First-principles data

We ran HSE06 on a substitutional Ga impurity at the Sn site (site 1 of 2) in tetragonal indium tin telluride (InSn₃Te₄) (space group P4/mmm) (on 1 of 12 sublattice sites) and found that its density of states within about 0.4 eV of the Fermi energy is 0.228 states/eV per atom.